First-principles data

Calculations on an As-on-S substitution in a sheet of Hf2SSe3 (25% As) with LDA (remark: doubtful) yield a WF of 6.0 eV.
With HSE06, we obtain for the (001) surface of Hf4NbN5 (I4/m) (6.7 Å film) a WF of 2.0 eV.